Ta in Im-3m, point defect Cl_i | r2SCAN + defect scattering theory | Δρ0/c in the dilute limit: 7.59 μΩ cm per at.%
a-SiO2 with a surface OH coverage of 4.1 per nm², MoO2Cl2 adsorbed on a full inhibitor layer of ethanol (bound by EtOH + OH* → C2H5O* + H2O; 3.4 per nm²), lateral cell area: 1.45 nm² | HSE06-D3(BJ)//r2SCAN+rVV10 (remark: not checked against measurements; one patch of a glass that a learned potential made; the slab has a lower form) | molecular adsorption energy, E(surface + molecule) − E(surface) − E(molecule): -0.70 eV
InGaZnO4 in P2/m, W on In's site next to a vacancy of In, Ga and Zn ordered in rows, charge +1, spin 1/2, on the In site with 6 O at a mean 2.19 Å and the In site with 6 O at a mean 2.19 Å, about C1 symmetry, nucleus: O with 1 Zn at 2.02 Å and 2 In at 2.22 to 2.23 Å, with the most spin | r2SCAN on HSE06 geometries (remark: in a test radical the isotropic part was over 25% off the all-electron value) | isotropic hyperfine parameter a for ¹⁷O: -95.8 MHz | uniaxial hyperfine constant b of the oxygen-17 nucleus (A∥ = a + 2b): -118 MHz
CH3NH* fragmentation step giving CH3* + NH* on an W(110) slab | RPBE//rev-vdW-DF2 (remark: not checked against measurements) | reaction energy for separately adsorbed reactants and products: -1.21 eV
beta-Si3N4, point defect P_Si, charge -1, Cs symmetry, local vibrational mode: the only one found about its light atoms, mostly of atoms other than the defect's P, in a phonon gap | HSE06 at r2SCAN's lattice (remark: its lab check passed, but had no case like this; further local modes may be missing; may lie within the host's longitudinal optical band) | harm. freq.: 784 cm^-1
a-Al2O3 with a surface OH coverage of 7.2 per nm², reaction CoCp(CO)2 → Co(C5H5)(CO)* + CO (CoCp(CO)2 = dicarbonyl(cyclopentadienyl)cobalt), lateral cell area: 1.11 nm² | ωB97M-V//r2SCAN+rVV10 (remark: not checked against measurements; one patch of a glass that a learned potential made; the slab has a lower form) | energy change of reaction from isolated reactants to adsorbed products: 0.12 eV | reaction energy between isolated reactants and isolated products: 0.27 eV | desorption energy of the gaseous by-product: 0.15 eV
vapor-phase conversion of SiCl4 and Zn(C2H5)2 into SiCl3CH2CH3 and Zn(C2H5)Cl by exchange of ligands | PW6B95-D3(BJ)//ωB97X-D3(BJ) (remark: not checked against measurements) | activation enthalpy ΔH‡ at 298 K for the singlet pathway from isolated reactants: 79.5 kJ mol⁻¹
the reaction N2H4* → 2 NH2* on Ru(0001) precovered with 1.3 PhEt per nm², 1.59 nm² cell, PhEt: ethylbenzene | harmonic transition-state theory on r2SCAN+rVV10//rev-vdW-DF2 (remark: the same calculation in rev-vdW-DF2 missed its lab check on clean surfaces' barriers) | log₁₀ of the forward rate constant kf (s⁻¹) at 200 °C: 9.7 | log₁₀ of the forward rate constant kf (s⁻¹) at 300 °C: 10.3 | log₁₀ of the forward rate constant kf (s⁻¹) at 400 °C: 10.8 | log10 of the site-normalized backward rate constant in s⁻¹ at unit coverages, 300 °C: -6.3
splitting of adsorbed SiBrI2 into adsorbed SiI2 and one bromine adatom on the silicon-terminated (210) face of TiSi (axis lengths b < c < a) | RPBE//rev-vdW-DF2 (remark: no saddle was found on the path) | E_max(proposed path) − E(adsorbed reactant): 0.04 eV
Ag at the Σ19 (331)[1-10] symmetric tilt grain boundary in fcc Cu, substituting for Cu 1.8 Å from the boundary plane, one solute atom per 1.11 nm² | r²SCAN (remark: this method missed its lab check) | solute segregation energy, referenced to a substitutional site in bulk Cu (negative values favour segregation): -0.08 eV
Ir in Fm-3m, Re on Ir's site at the intrinsic stacking fault on (111) | PBEsol on r2SCAN geometries (remark: not checked against measurements) | segregation energy at the site closest to the fault plane (negative = bound): -0.183 eV
scission of a ring bond in cyclo[CH(O)CHCHCHCH]*, yielding CHCHCHCHCHO*, on Rh(111) | rev-vdW-DF2 | length of the breaking C-C bond at the TS: 2.02 Å | absolute value of the transition-state imaginary frequency, frozen slab: 445 cm^-1 | net QTAIM charge on the adsorbate in the transition state: -0.51 e | ZPE correction to Ea,fwd: -0.07 eV
Cu self-diffusion along the coincidence interface of Cu(111) with Mo(110), matched at 10:8 surface cells, rotated by 5.3°, Mo strained by 0.3% and -1.7% | GGA-PBEsol (remark: the same calculation in r2SCAN missed its lab check; an idealized interface) | Cu vacancy formation energy: 1.08 eV | formation energy E_f of the Cu self-interstitial defect: 2.66 eV
amorphous InZnO_x (In/Zn = 2/1), H atom (neighbours In at 1.91 Å (which has 5 O), In at 1.92 Å (5 O); nearest O at 2.46 and 2.51 Å) at interstitial H (charge -1; as H on metal; nearest metals In at 1.9 Å, In at 1.9 Å, In at 3.0 Å, In at 3.1 Å and In at 3.4 Å) | r²SCAN (remark: such values missed their lab check, which had only other elements; a learned potential made the glass; the structure isn't a minimum in HSE06; usually not the lowest form at this charge) | ²H quadrupole coupling constant C_Q: 0.037 MHz | η (EFG): 0.64
adsorbed SiH2Cl2 on the Si-terminated (111) surface of C54-phase TiSi2 at a preadsorbed Si coverage of 8.8 atoms nm⁻², simulation cell of 1.36 nm² in the surface plane | RPBE//rev-vdW-DF2 (remark: the same calculation in rev-vdW-DF2 missed its lab check on clean surfaces) | E_ads (negative if bound): 0.21 eV
cyclo-C(CH2CH3)CH2CH2CH2CH adsorbed on Mo(110) | RPBE//rev-vdW-DF2 (remark: the same calculation in rev-vdW-DF2 missed its lab check) | E_ads (negative if bound): 0.04 eV | ΔE_form (ref. CH4(g) and H2(g)): 6.83 eV
the reaction Al(CH3)Br* → AlBr* + CH3* on Al/Sc-terminated Al3Sc(111) | harmonic transition-state theory on r2SCAN+rVV10//rev-vdW-DF2 (remark: the same calculation in rev-vdW-DF2 missed its lab check on barriers) | log₁₀ of the forward rate constant kf (s⁻¹) at 200 °C: -0.2 | log₁₀ of the forward rate constant kf (s⁻¹) at 300 °C: 1.9 | log₁₀ of the forward rate constant kf (s⁻¹) at 400 °C: 3.4 | log10 of the site-normalized backward rate constant in s⁻¹ at unit coverages, 300 °C: 5.1
1,2,4-triazole adsorbed on TiN(111), with a full layer of O in the places of the next N, associative (non-dissociative) adsorption at 1.08 nm⁻² | vdW-DF2 (remark: not checked against measurements; an idealized termination; a bond of the surface opens) | adsorption energy E_ads (negative = exothermic): -1.30 eV
pristine (-111) facet of m-HfO2, surface Hf atom (bonded to 6 O, and to Br of the adsorbate; 1.1 Å below the adsorbate-free surface's top heavy atom) beside intact adsorbed HBr, adsorption density 0.76 nm⁻² | PBEsol ΔSCF on r2SCAN+rVV10 geometries (remark: its lab check passed, but had no case like this; its calibration, in a metal, may not carry over; at best metastable, as a reacted form is lower; less sure for a transition metal in a compound) | Hf 4f7/2 XPS binding energy referred to the vacuum level of the surface before adsorption and calibrated to a single measured peak: 21.50 eV
initially bare Si0.5Ge0.5(100), with buckled dimers (p(2×2)), after adsorbing 0.8 HF per nm², removal of one surface atom as SiF(g), lateral cell area of 1.23 nm² | rev-vdW-DF2//r2SCAN+rVV10 (remark: not checked against measurements; an upper bound; one random arrangement of the alloy) | lowest-energy removal cost among the sites examined, any ligands taken off the surface: 4.93 eV
amorphous In-Ga-Zn oxide (In:Ga:Zn = 4:1:1), Zn atom (bonded to 4 O; 3.26 Å from the defect) at an O vacancy (charge 0; the missing O was bonded to 3 In and 1 Zn; nearest metals In at 1.7 Å, In at 2.1 Å, Zn at 2.3 Å, In at 2.4 Å and Zn at 3.3 Å) | r²SCAN (remark: such values missed their lab check; a learned potential made the glass; it may ionize in a larger cell; the sign means little, as η is near 1) | C_Q(⁶⁷Zn): -15.4 MHz | η (EFG): 0.95
amorphous In-Ga-Zn-O (In:Ga:Zn = 2:1:1), O atom (bonded to 2 In and 1 Zn at 1.90 to 2.06 Å), no defects, quench #1 | r²SCAN (remark: such values missed their lab check; a learned potential made the glass) | oxygen-17 quadrupolar coupling C_Q: 4.77 MHz | η (EFG): 0.42
hydroxylated β-Ga2O3(010), with 5.8 terminal OH and 5.8 bridging OH per nm², reaction O-H* + TiCl4 → O-TiCl3* + HCl (first ligand exchange), 1.37 nm² cell | transition-state theory on ωB97M-V//r2SCAN+rVV10 (remark: r2SCAN+rVV10 missed its lab check on barriers; other bonds change too; the products lie above the transition state) | log10[k(100 °C)/s⁻¹], starting from an intermediate: 3.7 | log10[k(200 °C)/s⁻¹], starting from an intermediate: 5.5 | log10[k(300 °C)/s⁻¹], starting from an intermediate: 6.8 | log10[k(400 °C)/s⁻¹], starting from an intermediate: 7.6
diamond cubic Si, V_Si-O_i associate, total magnetic moment 1 μB for q = +1 and 0 μB for q = 0 | HISS (remark: a lower electronic state was found; such values missed their lab check) | vertical emission energy for radiative electron capture at charge state +1: 0.70 eV | vertical optical transition energy for hole ionization at q = +1: 0.72 eV
aqueous cleavage of the Si-O bond of Si(CH3)2(OSi(CH3)3)-OSi(CH3)3 by acid hydrolysis with H3O⁺, extra explicit H2O: 3, etchant: 1 mol/L, pathway: direct, no adduct | r2SCAN-D4/SMD//B3LYP-D4 (remark: this method missed its lab check; the change with temperature is unreliable; the vibrations don't confirm a saddle; probably too high, as the hydronium must stay beside the bond) | log10(k_Eyring/s⁻¹) per bond at 80 °C with 1 mol/L etchant: -2.3 | log10(k_Eyring/s⁻¹) per bond at 160 °C with 1 mol/L etchant: -1.3
gas-phase dissociation tBu-dad⁺ → (CH3)3CNCHCHN + tBu⁺, parent molecule: 1,4-di-tert-butyl-1,4-diazabutadiene | ωB97M-V//ωB97X-D3(BJ) (remark: not checked against measurements; the ion is at best metastable) | 0 K dissociation energy: 1.44 eV
XeF2 on the wurtzite ZnO(10-10) facet, hydroxylated with 3.0 terminal and 3.0 bridging OH per nm² and carrying 3.0 H2O per nm², coverage 0.75 per nm², reacted: split into Xe (unbound) and 2 × F (on Zn), 2 Xe-F bonds opened | rev-vdW-DF2//r2SCAN+rVV10 (remark: not checked against measurements; other products may be lower) | adsorption energy with surface reaction, referenced to the gas-phase molecule (exothermic negative): -1.44 eV
Pd2Si in P-62m, off-stoichiometric, +0.2 at.% Pd | r2SCAN + transition-state theory with r2SCAN vibrations (remark: this method missed its lab check on diffusion in compounds; the vibrations may not be converged with the k-points; a lower path may exist; may not be converged with the cell's size; the crystal distorts easily, so it may depend on the cell; may be far off, as the crystal is nearly unstable) | log10 D of Si (D in cm²/s, net transport, not tracer) at 100 °C, perpendicular to the c axis: -34.8 | log10 D of Si (D in cm²/s, net transport, not tracer) at 300 °C, perpendicular to the c axis: -24.4 | log10 D of Si (D in cm²/s, net transport, not tracer) at 400 °C, perpendicular to the c axis: -21.6 | basal-plane Arrhenius prefactor of the net-transport diffusivity of Si, not tracer: 8e-06 cm²/s
AlCl3 adsorbed on a free monolayer of MoS2, with one top S in 16 missing, coverage 0.72 per nm², intact | RPBE-D3//r2SCAN+rVV10 (remark: not checked against measurements; counts from the monomer, though the vapour can be largely dimers) | adsorption energy E_ads (negative = exothermic): -0.91 eV
the reaction 8/7 MoSi2(s) + MoBr4(g) → 3/7 Mo5Si3(s) + SiBr4(g) | RPBE//rev-vdW-DF2 (remark: this method missed its lab check, putting depositions too far uphill) | reaction energy (electronic): -1.31 eV | ΔG at 200 °C with each gas at 1 bar: -1.17 eV | ΔG at 300 °C with each gas at 1 bar: -1.14 eV | ΔG at 400 °C with each gas at 1 bar: -1.11 eV
CH3I adsorbed on Si-terminated NbSi2(10-12) | rev-vdW-DF2 (remark: this method missed its lab check) | E_ads (negative if bound): -0.69 eV | ΔEf (vs. CH4(g), HI(g), H2(g)): -0.03 eV
zinc blende AlP in F-43m, point defect Be_Al, [defect] = 1×10²⁰ cm⁻³, q = -1, ignoring scattering from mobile carriers | r2SCAN + T-matrix and Boltzmann transport (remark: this method missed its lab check on dopants that give free carriers; the defect's scattering is probably a little low) | mean phonon-defect scattering rate at 1 THz (force-constant perturbation only): 0.0029 ns⁻¹ | mean phonon-defect scattering rate at 1.5 THz (force-constant perturbation only): 0.022 ns⁻¹ | mean phonon-defect scattering rate at 2 THz (force-constant perturbation only): 0.096 ns⁻¹ | mean phonon-defect scattering rate at 3 THz (force-constant perturbation only): 0.67 ns⁻¹ | mean phonon-defect scattering rate at 4 THz (force-constant perturbation only): 3.8 ns⁻¹ | mean phonon-defect scattering rate at 6 THz (force-constant perturbation only): 4.1 ns⁻¹